Compound  Symmetry  Case  Method  Result
AgScO2  #194  temperature: 300, bands: hse06, carriers: holes, doping: 19  AMSET (r2SCAN's bands fitted to HSE06's, with spin-orbit coupling)  share of polar phonons in the pure crystal's scattering of holes at 300 K 74 %; rate at which polar phonons scatter holes in the pure crystal at 300 K 41.1 per ps; Seebeck coefficient with 10¹⁹ holes per cm³ at 300 K by AMSET 505 μV/K
chalcopyrite MgGeP2  -  -  AMSET without the carriers' screening of phonons (r2SCAN's bands fitted to HSE06's, with spin-orbit coupling)  share of polar phonons in the pure crystal's scattering of holes at 300 K 91 %; ratio of the best axis's peak power factor with holes at 300 K by AMSET to the worst axis's at that doping 1.2; peak power factor with holes at 300 K by AMSET along the best axis 10.6 μW/(cm K²); conductivity with 10¹⁹ holes per cm³ at 300 K by AMSET 142 S/cm; mobility with 10¹⁹ holes per cm³ at 300 K by AMSET 89 cm²/(V s)
As2Se2S  #12  -  AMSET without the carriers' screening of phonons (r2SCAN's bands fitted to HSE06's, with spin-orbit coupling)  share of polar phonons in the pure crystal's scattering of holes at 300 K 96 %; ratio of the best axis's peak power factor with holes at 300 K by AMSET to the worst axis's at that doping 6.0; peak power factor with holes at 300 K by AMSET along the best axis 13.6 μW/(cm K²); conductivity with 10¹⁹ holes per cm³ at 300 K by AMSET 46 S/cm; mobility with 10¹⁹ holes per cm³ at 300 K by AMSET 29 cm²/(V s)
SnS  #62  temperature: 300, carriers: holes, doping: 19  r2SCAN meta-GGA  share of polar phonons in the pure crystal's scattering of holes at 300 K 89 %; rate at which polar phonons scatter holes in the pure crystal at 300 K 39.8 per ps; holes' deformation potential 5.7 eV; electronic permittivity, as AMSET was given it 12.4